Computed values

[HSE06] Bi1 Ga3 Se4 Te2 (space group #8), fixed BiSb3Se4Te2 cell: calculated band gap = 0.54 eV
[LDA] As2 Ga1 In3 N2 (space group #8): volume = 19.3 A^3/atom
[HSE06+D3(BJ)] As2 O1 S1 Se1 (space group #1), (010) biaxial strain, ε = -1.6% (remark: without LO-TO splitting): highest optical phonon frequency at Γ = 758 1/cm
[WC] Cu1 In1 Ni1 (space group #216): calculated band gap = 0.00 eV
[PBEsol] As2 B4 P1 Sb1 (space group #160): polycrystalline transverse sound velocity = 4.821 km/s, Debye temperature ΘD from the average sound velocity = 653.6 K
[PET-MAD-S 1.6 (machine-learned potential)] BaPtGa (space group P-6m2): incompressibility = 61 GPa
[MS0] Ca1 Si2 Sr1 Zn2 (space group #164): density of states N(E) averaged over approximately EF ± 0.2 eV = 0.182 states/eV per atom
[WC] Lu2 N1 (space group #164): enthalpy of formation = -1.16 eV atom⁻¹
[r2SCAN] C1 Ge3 Nb1 Si3 (space group #25) (remark: without LO-TO splitting): highest optical phonon frequency at Γ = 642 1/cm
[rev-vdW-DF2] Fe4 Pd1 Zr1 (space group #216): density of states N(E) averaged over approximately EF ± 0.2 eV = 1.015 states/eV per atom, electron spin polarization in an energy window around EF = -24.13 %, largest atomic spin magnetic moment = 1.968 μB
[HSE06] Ba1 O2 Sr1 (space group #51): calculated band gap = 3.87 eV
[r2SCAN] Au1 Ba2 Lu1 O6 (space group #225) (remark: without LO-TO splitting): highest optical phonon frequency at Γ = 708 1/cm
[HSE06] O6 Ru1 Sr1 Te1 (space group #149), -1.6% strain applied along the [0001] axis: magnetic moment = 0.22 Bohr magnetons per atom
[PBEsol] Ba1 Mg2 S2 Se1 (space group #71), -3% strain applied along the [001] axis: lowest optical phonon frequency at Γ (imaginary shown as negative) = 46.35 1/cm, orientationally averaged electronic relative permittivity εr,∞ = 5.551, polarization-averaged long-wavelength refractive index = 2.356
[Stillinger-Weber (force field)] Cd1 Hg1 S3 Se1 Zn2 (space group #6), (001) biaxial strain, ε = -2.4%: lowest optical phonon frequency at Γ (imaginary shown as negative) = 64.69 1/cm
[r2SCAN] Nb4 Si4 Ta1 Ti1 (space group #83), (001) biaxial strain, ε = +0.5%: volume = 15.7 A^3/atom